RhCl(CO)$_{2}$(ads) on O-precovered Rh(211) with an O areal density of 7.5 × 10^14 cm⁻² (slab area 1.07 × 10⁻¹⁴ cm² per cell) was studied in RPBE//rev-vdW-DF2 (remark: the same calculation in rev-vdW-DF2 missed its lab check on clean surfaces; the layer rearranges into a higher form than its reference, and a lower one may exist), where its surface binding energy of the adsorbate, E$_{b}$ (negative if bound) equals -0.98 eV.

Within DFT (PBEsol), the band of the antisymmetric deformation of GeH3 bonded to Ge (2 modes per cell) at the reacting site after the step Ge2H6(g) → Ge2H5* + H* (at the two atoms of one dimer (bare Si and bare Ge)) on otherwise H-terminated Si(001)-2×1 (computational cell 2.4 nm² in area) (remark: the product may have lower forms) is found to have an ω$_{harm}$ (intensity-weighted mean) of 835 1/cm.

Within PBEsol at r2SCAN's lattice, P on N's site next to a vacancy of N in wurtzite GaN (P63mc) (charge +1, C1 symmetry, local vibrational mode: the highest of 3, in a phonon gap) (remark: its lab check passed, but had no case like this) is found to have a ν$_{harm}$ of 462 1/cm.

Within hybrid DFT (HSE06), a B–Mg defect pair (B$_{\mathrm{C}}$–Mg$_{\mathrm{Si}}$) in 4H-carborundum (4H polytype, charge 0, spin 1/2, on the hexagonal site of Si and the quasi-cubic site of C, about C1 symmetry, nucleus: C with 3 Si at 1.86 Å and 1 Mg at 2.15 Å, with the most spin) (remark: this charge is never the stable one) is found to have an isotropic ¹³C hyperfine coupling constant of 42.1 MHz, a ¹³C anisotropic hyperfine parameter b (A∥ = a + 2b) of 45.9 MHz, a net spin within the atom's Voronoi cell of 0.480 electrons, a s-orbital spin population in the atom's PAW sphere of 0.015 electrons and a net p-electron spin within the atom's projector augmented-wave sphere of 0.259 electrons.

The 12 Zn atoms in amorphous In-Zn-O with In:Zn = 5:1 (quenched, defect-free, sample ID 6) was studied in DFT (r2SCAN) (remark: not checked against measurements; a learned potential made the glass), where its rms deviation of per-atom initial-state Zn 1s shifts from their mean equals 0.23 eV, its initial-state min(E$_{B}$) − ⟨E$_{B}$⟩ for Zn 1s equals -0.43 eV and its highest Zn 1s binding energy shift from the atoms' average in the initial-state approximation equals 0.30 eV.

Within r2SCAN+rVV10, Hf$_{0.5}$Zr$_{0.5}$O$_{2}$ (polar orthorhombic, No. 29) doped with La on 6.25% of cation sites and Cl on 3.12% of anion sites (no applied stress, one SQS realization with cell contents Hf$_{15}$Zr$_{15}$La$_{2}$O$_{62}$Cl$_{2}$) is found to have an ε$_{r}$^S (static, mean) of 23.9, a low-frequency dielectric constant along [100], the long axis, at constant strain of 21.4, a clamped static relative permittivity along b of 24.7 and a low-frequency dielectric constant along [001], the polar axis, at constant strain of 25.6.

barium metatitanate (P4mm, #99) (tetragonal perovskite, uniaxial tension along [111], other stresses relaxed) was studied in RPBE (remark: not checked against measurements; in r2SCAN the structure is unstable, or nearly so, even before it's strained; the structure may change to another form before the highest stress; earlier instabilities weren't tested), where its engineering tensile strain at peak stress equals 12.5 %.

Pd on Ge's site in diamond-cubic Ge (Fd-3m) (in its lowest form at each charge) was studied in DD-r2SCAN (remark: the spin is unsure), where its V$_{rel}$ (q = -1, E$_{F}$ = VBM) equals -0.3 Å3, its relaxation volume for q = -1, E$_{F}$ at the CBM equals -8.0 Å3, its minimum dE_f/dε over defect orientations for biaxial tensile strain in the (001) plane, q = -1, E$_{F}$ at the VBM equals -103 meV/%, its (dE_f/dε_∥)_max over orientations, (001) biaxial strain, tension positive, q = -1, E$_{F}$ = E$_{VBM}$ equals 54 meV/%, its minimum ∂E$_{form}$/∂ε over orientations, uniaxial tension along [110] with lateral relaxation, charge state -1, Fermi level at E$_{v}$ equals -98 meV/% and its formation energy change per unit tensile strain under [110] uniaxial stress, highest value over orientations, q = -1, E$_{F}$ at the valence band maximum equals 27 meV/%.

Within ωB97M-V//r2SCAN+rVV10, the reaction Hf* + 4 Cl* + 2 SMe2(g) → Hf vacancy + HfCl4(SMe2)2(g) at a top Hf atom (originally bonded to 4 O and 3 Cl) on HfO$_{2}$($\bar{1}$11) (monoclinic, chlorinated surface, 9.2 Cl/nm²) (periodic surface cell, 1.31 nm² in area) (remark: not checked against measurements; includes the strain of a crowded layer; may include a rearrangement of the surface) is found to have a ΔE$_{overall}$ per atom removed of 0.08 eV.

Within DFT (PBEsol), the band of the N-H stretch of hydrogen-bonded NH2 bonded to Si (one mode per cell) at the reacting site before the step N-HfCl(NH2)2* + NH3 → N-Hf(NH2)3* + HCl (earlier: HfCl4 binds at N-H and loses Cl as HCl, then NH3 replaces the grafted group's Cl with NH2, releasing HCl (twice)) on β-Si$_{3}$N$_{4}$(0001) surface terminated with 6.0 NH$_{2}$ and 6.0 NH per nm² (computational cell 1.5 nm² in area) (remark: not checked against measurements) is found to have a per-cell infrared absorption intensity for light polarized normal to the surface of 43 km/mol.

Within PBEsol on HSE06 geometries, an O vacancy with added 2 F (charge 0; 1.8 Å into the amorphous SiO2 from the interface; nearest its centre are F at 1.0 Å, Si at 1.6 Å and F at 1.8 Å) in a stack of simulation model 2 of a non-crystalline SiO$_{2}$ layer over non-crystalline InGaZnO$_{4}$ (remark: atoms' shifts narrowly missed their lab check; one small model of the interface) is found to have an initial-state contribution to the defect-induced Si 2p binding-energy shift of an atom 1.6 Å from the defect's center of 0.83 eV, an initial-state contribution to the defect-induced In 3d binding-energy shift of an atom 2.1 Å from the defect's center of 0.25 eV, an initial-state contribution to the defect-induced O 1s binding-energy shift of an atom 2.2 Å from the defect's center of -0.01 eV, an initial-state contribution to the defect-induced O 1s binding-energy shift of an atom 2.3 Å from the defect's center of 0.27 eV, an initial-state contribution to the defect-induced O 1s binding-energy shift of an atom 2.5 Å from the defect's center of -0.17 eV and an initial-state contribution to the defect-induced Si 2p binding-energy shift of an atom 2.6 Å from the defect's center of 0.13 eV.

Within ωB97M-V//ωB97X-D3(BJ), the gas-phase oxidative addition Ru(acac)2(CO) + HI → RuH(acac)2I(CO) (acac: acetylacetonate) is found to have a κ$_{Eckart}$ (highest TS, 100 °C) of 1, a κ$_{Eckart}$ (highest TS, 200 °C) of 1, a κ$_{Eckart}$ (highest TS, 300 °C) of 1 and a κ$_{Eckart}$ (highest TS, 400 °C) of 1.